1. H interstitial in amorphous In-Nb-O (In:Nb = 5:1): HSE06 (remark: a learned potential made the glass; not checked against measurements; some of its traps are shallow in r2SCAN, and may ionise in a larger cell) standard deviation over sites of the energy difference ΔE (hydroxyl adjacent to two trapped electrons minus hydride) at charge -1 0.36 eV